DFT results

Compound  Space group  Case  Theory  Near-Fermi-level density of states (DOS, window half-width ≈ 0.2 eV) [states/eV per atom]
Hf5In  P4/mmm  (110) facet, 8.8 Å thin film  HSE06  0.815